First-principles data

At the DD-r²SCAN level, the Hf_{Ga}-V_{Ga} complex in monoclinic Ga2O3 (Ga sites with 4 O ligands, mean bond length 1.84 Å, and 4 O ligands, mean bond length 1.84 Å, net spin moment 1 μB when the charge is -1 and 0 μB when it is -2, metastable geometry at charge -1) (remark: it has rearranged away from the named sites; one charge is never the lowest (negative U); the host also self-traps holes; such values missed their lab check) shows a vertical emission energy if radiative (hole capture at charge -2) of 0.94 eV and a vertical photoionization energy (hole release from charge -1) of 3.75 eV.

According to DFT-r2SCAN, the S_{O}-V_{O} complex in monoclinic HfO2 (O sites with 3 Hf ligands, mean bond length 2.08 Å, and 3 Hf ligands, mean bond length 2.08 Å, net spin moment 1 μB when the charge is +1 and 0 μB when it is 0, metastable geometry at charge 0) (remark: the host also self-traps holes; such energies were too low in their lab check) has a vertical emission energy if radiative (hole capture at charge 0) of 2.86 eV and a vertical photoionization energy (hole release from charge +1) of 4.48 eV.

At the DD-r²SCAN level, the Pt_{Si}-C_{i} complex in Si (net magnetization 1 μB (q = +1), 0 μB (q = 0), metastable geometry for q = +1) (remark: the same atoms are lower as another defect; the spin is unsure; such values missed their lab check) shows a vertical emission energy if radiative (electron capture at charge +1) of 0.91 eV, a vertical photoionization energy (electron release from charge 0) of 1.10 eV, a vertical emission energy if radiative (hole capture at charge 0) of 0.05 eV and a vertical photoionization energy (hole release from charge +1) of 0.24 eV.